[HSEsol] tetragonal Hf4PdCu [P4/mmm, #123], (110) facet, 11.2 Å film: electron work function = 3.85 eV
[HSE] tetragonal Ta5W [P4/mmm, #123], (110) facet, 9.2 Å film: electron work function = 4.94 eV
[r²SCAN] orthorhombic La3NiSi3 [Imm2, #44], (010) facet, 10.8 Å film: electron work function = 3.59 eV
[LDA+SOC] TiRuFeAl [F-43m], (110) surface, 4.2 Å film: electron work function = 4.70 eV